Simulation summary

Crystal	Symmetry	Case	Theory	Remark	Result
Sr2AgBi	P4/mmm	started as P4/mmm (form 2)	PET-OMAD-S (machine-learned potential)	-	heat of formation -0.58 eV per atom
Ti₃Sr₂BaO₉	P4/mmm	under biaxial strain of -0.5% in the (100) plane	PET-OMAD-S (machine-learned potential)	-	strain energy 0.669 meV per atom; mean in-plane stress σ∥ (positive = tensile) -1.791 GPa
CuO	P42/mmc	+4.5% shear strain between [001] and [100]	LDA	-	theoretical band gap 0.00 eV
Al₃Sr₃Si₂SbO₁₄	P321	-	MACE-MPA-0 (machine-learned potential)	-	volume 13.2 Å³ per atom
AgK₇O₄	Imm2	-	MACE-MPA-0 (machine-learned potential)	without LO-TO splitting	highest optical phonon frequency at Γ 312 cm-1
CdAu₂GeTe₄	Amm2	-	vdW-DF2	-	theoretical band gap 0.00 eV
MgTe₂O₅	C2/c	-	MS1	-	hole effective mass (harmonic mean over directions) 3.598 m0
PbGeBr₄	P2/m	-	r2SCAN+rVV10+SOC	-	energy relative to the C2 phase 8.77 meV per atom
MnCrV₄	P4/mmm	-	HSE	doubtful: it includes the strain energy of another functional's geometry	heat of formation 0.25 eV per atom
C₅H₄Br₂OS₂	C2/c	at p = 2 GPa	GW (G₀W₀@PBE)	-	theoretical direct band gap 3.915 eV
BiLiSr	P6̄m2	-	HSE	-	volume 30.3 Å³ per atom
NiAuSn8	C222	-1% biaxial strain in the (001) plane	r²SCAN	-	volume 23.8 Å³ per atom